At the ωB97M-V//ωB97X-D3(BJ) level, gaseous FeI2(CO)⁻ (anion of: carbonyldiiodoiron) shows a ground-state spin multiplicity of 4.
At the ωB97M-V//ωB97X-D3(BJ) level, gaseous Ir(C5Me5)(C2H4)⁺ (cation of: (ethylene)(pentamethylcyclopentadienyl)iridium) shows a ground-state spin multiplicity of 2.
According to ωB97M-V//ωB97X-D3(BJ), gaseous Y(OH) (name: hydroxoyttrium) has a ground-state spin multiplicity of 1.
At the ωB97M-V//ωB97X-D3(BJ) level, gaseous RhI(CO)3 (name: tricarbonyliodorhodium) shows a ground-state spin multiplicity of 1.
According to ωB97M-V//ωB97X-D3(BJ), gaseous TeCl⁺ (cation of: tellurium monochloride) has a ground-state spin multiplicity of 3.
According to ωB97M-V//ωB97X-D3(BJ), gaseous Mo(CO)4(PF3)⁺ (cation of: tetracarbonyl(trifluorophosphine)molybdenum) has a ground-state spin multiplicity of 2.
According to ωB97M-V//ωB97X-D3(BJ), gaseous Bi(NH2)⁻ (anion of: amidobismuth) has a ground-state spin multiplicity of 2.
At the ωB97M-V//ωB97X-D3(BJ) level, gaseous RhMeCl2⁺ (cation of: dichloro(methyl)rhodium) (remark: a ground state's spin is unsure) shows a ground-state spin multiplicity of 2.
At the ωB97M-V//ωB97X-D3(BJ) level, gaseous RuOBr3⁻ (anion of: tribromooxoruthenium) shows a ground-state spin multiplicity of 1.
At the ωB97M-V//ωB97X-D3(BJ) level, gaseous MoI2⁻ (anion of: molybdenum diiodide) shows a ground-state spin multiplicity of 6.
At the ωB97M-V//ωB97X-D3(BJ) level, gaseous HfI⁺ (cation of: hafnium monoiodide) (remark: spin-contaminated) shows a ground-state spin multiplicity of 1.
At the ωB97M-V//ωB97X-D3(BJ) level, gaseous WFCl2⁺ (cation of: dichlorofluorotungsten) (remark: a ground state's spin is unsure) shows a ground-state spin multiplicity of 3.